Simulation summary

compound, case, functional, remark, nearest-neighbor S-Mo distance (shortest) [Å], "min. S-S interatomic distance, d_min [Å]", Bader partial charge on the S solute [e], "segregation-induced normal expansion of the grain boundary, relative to the undecorated boundary [Å]"
S at the Σ3 (112)[1-10] coherent twin boundary in bcc Mo, "substituted for Mo, areal solute concentration 8.22 atoms/nm²", r²SCAN, the solute changed the boundary's structure, 2.43, 2.73, -0.95, -0.40